Computed values

When MgPt2Sc3 in #26 is calculated with r2SCAN meta-GGA, the K0 is 92 GPa.

When YRhPtSi2 in I-4m2 is calculated with r2SCAN meta-GGA, the intensity reflection coefficient at 450 nm is 41 %, the intensity reflection coefficient at 550 nm is 54 %, the intensity reflection coefficient at 633 nm is 55 % and the intensity reflection coefficient at 650 nm is 57 %.

When HfRh5Si in #123 is calculated with r2SCAN meta-GGA, the λ at the reflectance dip is 550 nm and the reflectivity at the dip wavelength is 49 %.

When CrMn2Na3Se6 in #12 is calculated with r2SCAN meta-GGA, the average QTAIM charge of Na is 0.85 e, the average QTAIM charge of Mn is 1.22 e, the average QTAIM charge of Cr is 1.30 e and the average QTAIM charge of Se is -1.05 e.

We ran r2SCAN meta-GGA on CdF4Tl2 in #139 and found that its electron density-of-states effective mass is 1.5 m₀, its effective density of states at the conduction band edge at 300 K is 4.5e+19 cm⁻³, its energy difference between the first and second conduction bands is 0.69 eV, its hole effective mass is 2.0 m₀, its effective hole mass for density of states calculations is 5.6 m₀ and its effective density of states at the valence band edge at 300 K is 3.3e+20 cm⁻³.

When YZn10Ga2 in Fmmm is calculated with r2SCAN meta-GGA, the Re εr at 633 nm wavelength is -11 and the imaginary part of the dielectric function at 633 nm is 45.

We ran r2SCAN meta-GGA on Sr6Ca7 in R-3m and found that its ΔEf is 0.00 eV atom⁻¹.

When type-I clathrate Au3Ba4Ge20 is calculated with r2SCAN meta-GGA, the K0 is 66 GPa.

When CuRh3 in #12 is calculated with r2SCAN meta-GGA, the C_abs/V of a small sphere in water (400–700 nm) is 8.3 μm²/μm³ and the C_abs/V of a small sphere in water (700–1350 nm) is 1.6 μm²/μm³.

We ran r2SCAN meta-GGA on Mg3In2Sn in Cmmm and found that its color coordinate L* is 88, its colour parameter a* is -2, its CIELAB b* is -7 and its CIE 1976 a,b chroma is 7.

When Cl6RuTi in #157 is calculated with r2SCAN+U+rVV10, the energy offset between the first and second valence bands is 0.00 eV.

We ran r2SCAN meta-GGA on VFeBeGa in F-43m and found that its average QTAIM charge of V is 0.69 e, its average QTAIM charge of Fe is -0.88 e, its average QTAIM charge of Be is 1.07 e and its average QTAIM charge of Ga is -0.88 e.